compound & space group & system & functional & remark & surface energy [J/m²] \\
\hline
ordered In$_{0.25}$Ga$_{0.75}$Sb(11$\bar{2}$0) slab & R3m & 4.5-Å-thick slab & DFT (LDA) & doubtful: it includes the strain energy of another functional's geometry & 0.5 \\